DFT results

Task: estimate the PBEsol on HSE06 geometries result for C on the O site paired with Ta on the Hf site in monoclinic HfO$_2$ (P2$_1$/c) (charge +2, spin 1/2, on the O site with 3 Hf at a mean 2.08 Å, about C1 symmetry, nucleus: Ta with 6 O at 1.98 to 2.19 Å and 1 C at 2.05 Å, part of the defect, 2.05 Å from the atom with the most spin) (remark: transition-metal guests' couplings missed their lab check; much of the isotropic part may be the PAW potential's error; the PAW potential made test molecules' isotropic parts too large; the orbital term is left out, and may be large; the isotropic part lacks core polarization).
Answer: ¹⁸¹Ta isotropic hyperfine constant a 6.59 MHz